Calculated properties

At the DFT (PBEsol) level, the (110) surface of Mg2Si (Fm-3m) (6.7 Å film) (remark: doubtful) shows an E_vac − EF of 4.14 eV.